Computed values

formula	space group	system	functional	remark	result
Si	Fd3̄m	tensile loading in the [111] direction, uniaxial stress state	r2SCAN	-	strain energy (at 15% tensile strain) 221.8 meV/atom; strain energy (at 17.5% tensile strain) 285.9 meV/atom; strain energy (at 20% tensile strain) 351.0 meV/atom; strain energy (at 22.5% tensile strain) 414.5 meV/atom
GaAs (F-43m) with Te on 3.12% of the As sites (6.9×10²⁰ cm⁻³)	-	periodic array of neutral dopants, at the undoped r2SCAN lattice, no spin-orbit coupling	r2SCAN	not checked against measurements	energy of the conduction valley at L relative to the band edge (undoped host) 0.409 eV; change on doping in the energy of the conduction valley at L relative to the band edge -0.018 eV
the reaction MoOCl2* → MoCl2* + O* on Si-terminated Mo5Si3(110)	-	-	harmonic transition-state theory on r²SCAN+rVV10//rev-vdW-DF2	the same calculation in rev-vdW-DF2 missed its lab check on barriers	log10 of the forward rate constant in s⁻¹ (200 °C) 4.5; log10 of the forward rate constant in s⁻¹ (300 °C) 6.1; log10 of the forward rate constant in s⁻¹ (400 °C) 7.1; log10 of the backward rate constant in s⁻¹ (300 °C, per site at unit coverages) -0.5
isolated system of one neutral technetium atom and one neutral ruthenium atom	-	energies in the center-of-mass system, collision at zero impact parameter, lowest state found	scalar-relativistic CCSD(T)	not checked against measurements; less sure, as one determinant describes the pair poorly	distance of closest approach (at 1 eV) 1.650 Å
GaN(0001), with OH on three in four of the top Ga atoms and H2O on the rest, after replacing 5.7 OH per nm² by Br	-	1.05 nm² cell	r²SCAN+rVV10	a rebuilt layer, which a real surface needn't reach; the polar slab has an unscreened field; the starting surface has a lower form	mean Bader charge before the modification (lifted surface Ga bonded to 1 Br of the added atoms) 1.74 e; mean Bader charge after the modification (lifted surface Ga bonded to 1 Br of the added atoms) 1.83 e
amorphous Ga-Zn-O with Ga:Zn = 2:1	-	O atom (bonded to 2 Ga and 1 Zn; 3.91 Å from the defect) at interstitial H (charge +1; as a hydroxyl; nearest metals Ga at 2.4 Å, Ga at 2.5 Å, Zn at 2.8 Å, Zn at 2.9 Å and Zn at 3.3 Å)	HSE06 on r²SCAN geometries	such values missed their lab check; a learned potential made the glass; includes a lasting rearrangement of the glass	quadrupole coupling C_Q of ¹⁷O 5.97 MHz
the reaction SiH3Cl* → SiH3* + Cl* on Si-terminated tetragonal WSi2(112)	-	-	harmonic transition-state theory on RPBE//rev-vdW-DF2	-	log10 of the backward rate constant in s⁻¹ (300 °C, per site at unit coverages) -3.7; log10 of the reaction probability per collision from the gas (300 °C) -9.0
gaseous Ir(allyl)	-	name: (allyl)iridium	ωB97X-D3(BJ)	-	zero-point energy 1.931 eV
freestanding (001)-oriented brookite (Pbca) TiO₂ film 2 cation layers thick	-	indices defined for lattice constants 9.2, 5.4, 5.1 Å, nothing adsorbed	LDA on r²SCAN+rVV10 geometries	not checked against measurements; the film left that phase as it relaxed, and what it became depends on the search; these methods wrongly put other TiO2 phases below rutile	energy relative to the bulk rutile (P42/mnm) phase 680.6 meV per cation
polar orthorhombic (Pca21) Hf0.5Zr0.5O2 with Y on 12.5% of the cation sites and compensating vacancies on 3.12% of the O sites	-	(111) film at -2% biaxial strain, one quasi-random Hf14Zr14Y4O62 cell, single domain, axis 1 the long one and 3 along the polarization as counted from fluorite	r2SCAN	not checked against measurements	piezoelectric constant e33 -0.87 C/m²; piezoelectric constant e31 -0.32 C/m²; piezoelectric constant e32 -1.05 C/m²; piezoelectric constant e15 0.14 C/m²; piezoelectric constant e24 0.72 C/m²
BN	F4̄3m	Ru at the B position (Ru_B), [defect] = 1×10²⁰ cm⁻³, q = +1, ignoring scattering from mobile carriers	HSE06 (partly with r²SCAN force constants) + T-matrix and Boltzmann transport	the same calculation in r2SCAN missed its lab check on dopants that give free carriers; the defect's scattering is probably a little low; from a small supercell, whose images affect the defect strongly	mean phonon-defect scattering rate from the force-constant change alone (3 THz) 0.15 ns⁻¹; mean phonon-defect scattering rate from the force-constant change alone (4 THz) 0.52 ns⁻¹; mean phonon-defect scattering rate from the force-constant change alone (6 THz) 3.7 ns⁻¹; mean phonon-defect scattering rate from the force-constant change alone (8 THz) 21 ns⁻¹; mean phonon-defect scattering rate from the force-constant change alone (12 THz) 240 ns⁻¹; mean phonon-defect scattering rate from the force-constant change alone (16 THz) 110 ns⁻¹
m-ZrO₂ (111) slab in vacuum (P21/c, 5 cation layers)	-	each face losing 4 O per 49 Å² and gaining 2 F for every O lost	r²SCAN+rVV10	not checked against measurements	mean bond length in cation layer 1 (counted from the surface, mean of both faces) 2.099 Å; mean bond length in cation layer 2 (counted from the surface, mean of both faces) 2.144 Å; mean bond length in cation layer 3 (counted from the surface, mean of both faces) 2.142 Å
Mo	Im-3m	r2SCAN structure	r²SCAN + SOC + Boltzmann transport with a constant mean free path	the same calculation in r2SCAN missed its lab check; the mean Hall coefficient's sign depends on the scattering that is assumed	ordinary weak-field Hall coefficient at 295 K (negative if electron-like) -0.004 ×10⁻¹⁰ m³/C
m-Hf₀.₅Zr₀.₅O₂ (011) slab in vacuum (P21/c, 8 cation layers)	-	alternating Hf/Zr layers, coverage of 1 H₂O per 38 Å² surface cell on each side	r²SCAN+rVV10	not checked against measurements	mean bond length of O bound to 3 cations (at the surface) 2.11 Å; mean Bader charge of O bound to 3 cations (at the surface) -1.31 e; mean bond length of OH bound to 1 cation (at the surface) 1.96 Å; mean Bader charge of OH bound to 1 cation (at the surface) -0.67 e; mean bond length of OH bound to 2 cations (at the surface) 2.20 Å; mean Bader charge of OH bound to 2 cations (at the surface) -0.69 e
the gas-phase dissociative ionization e⁻ + Rh(MeCp)(cod) → Rh(MeCp) + cod⁺ + 2 e⁻	-	cod: 1,5-cyclooctadiene	r²SCAN-D4//ωB97X-D3(BJ)	not checked against measurements	thermochemical threshold energy at 0 K 12.21 eV
exit-channel complex of the gas-phase Pt(CH₂CHCH₂)₂ + Si₂H₆ → Pt(CH₂CHCH₂)(SiH₃) + SiH₃CH₂CHCH₂ silylation	-	S = 0	ωB97M-V//ωB97X-D3(BJ)	not checked against measurements	enthalpy at 298 K relative to the separated reactants -118.7 kJ/mol
formation of [SbCl(OH)₃]⁻ from [Sb(OH)₄]⁻, Cl⁻ and H⁺ in aqueous solution with release of H₂O	-	-	ωB97M-V/SMD//B3LYP-D4 with 12 explicit outer waters	not checked against measurements, and ωB97M-V/SMD's mean absolute error on binding constants is 1.8 log units	log10 of the equilibrium constant at 25 °C 9.9; standard Gibbs energy of reaction at 25 °C -56.6 kJ/mol
MoSi₂	-	[001] step on the (110) surface, C11b structure, unreconstructed, one layer high, from the vicinal (210) surface with terraces 6.8 Å wide	PBEsol	such dipoles came out smaller than the few measured ones	step dipole moment per period (positive if it lowers the work function) -0.594 D
OH-terminated a-WO₃ (4.1 OH/nm²) as a model for tungsten native oxide	-	reaction C3H9Si* + H2 → C3H10Si + H* at a full inhibitor layer of (dimethylamino)trimethylsilane (bound by SiMe3(NMe2) + H* → SiC3H9* + C2H7N; 2.7 per nm²), supercell area 1.46 nm², p_gas = 10 Pa	transition-state theory on rev-vdW-DF2//r²SCAN+rVV10	r2SCAN+rVV10 missed its lab check on layers' densities and losses; a higher saddle may lie on the way; one patch of a glass that a learned potential made; the loss may only thin the layer	log10 of the net rate per site in s⁻¹, ignoring competing reactions (150 °C) -23.4; log10 of the net rate per site in s⁻¹, ignoring competing reactions (250 °C) -18.3; log10 of the net rate per site in s⁻¹, ignoring competing reactions (350 °C) -14.9; log10 of the net rate per site in s⁻¹, ignoring competing reactions (450 °C) -12.4
Si(001) surface covered with Si₄O₅N₂	-	Si dangling bond (backed by three Si, a centre of the Pb family) with added S near the interface, depth in Si = 0.9 Å, relative to interface 1	TASK	one site in one model; a lower structure may be missing; the passivant also bonds to other atoms; a nearby site is lower; a lower state of another sort isn't counted; includes a wider rearrangement of the stack; the same calculation in HSE06 missed its lab check	transition level above valence band of Si (+1/-1) 0.77 eV
amorphous indium gallium zinc oxide with an atomic ratio of In:Ga:Zn = 1:1:4	-	O atom (bonded to 2 Ga and 1 Zn; 2.73 Å from the defect) at an O vacancy holding two H (charge 0; as two H on metals; the missing O was bonded to 2 Ga and 1 Zn; nearest metals Zn at 1.9 Å, Ga at 1.9 Å, Ga at 2.1 Å, Ga at 3.0 Å and Ga at 3.1 Å)	r2SCAN	such values missed their lab check; a learned potential made the glass; includes a lasting rearrangement of the glass	quadrupole coupling C_Q of ¹⁷O 5.49 MHz; field-gradient asymmetry η 0.45
layer of SiO₂ on top of Si₃N₄	-	N atom (bonded to 3 Si at 1.69 to 1.75 Å; 2.7 Å from the defect's centre; 6.5 Å into the amorphous Si3N4 from the interface) at an N vacancy (charge -2; spin moment 1 μB; 4.6 Å into the amorphous Si3N4 from the interface) in a stack	HSE06	one small model of the interface; atoms move off their sites	intrinsic-atomic-orbital (IAO) charge of N (ground state) -1.19 e
rearranged form of amorphous SiO2 with F	-	one impact of a neutral 25 eV Cl atom, incident along the normal, on a line that passes 0.56 Å from F 1.4 Å below the top and 0.92 Å from Si 2.3 Å below the top, slab at 0 K, depths below the host's highest atom, negative above it	r²SCAN molecular dynamics	one trajectory, not a mean; a learned potential made the glass	kinetic energy of the slab (at 39.7 fs) 13.23 eV; kinetic energy of the slab (at 60.7 fs) 12.27 eV; kinetic energy of the slab (at 102.2 fs) 6.07 eV; kinetic energy of the slab (at 140.7 fs) 5.37 eV; kinetic energy of the slab (at 176.7 fs) 5.96 eV; kinetic energy of the slab (at 218.7 fs) 5.65 eV
interstitial molecular H₂ in amorphous indium gallium oxide (In:Ga = 3:1)	-	electron chemical potential at the CBM, H₂ gas reservoir	DD-PBE0	a learned potential made the glass; not checked against measurements	standard deviation over sites beside voids of the formation energy (charge 0, where H2 stays whole) 0.07 eV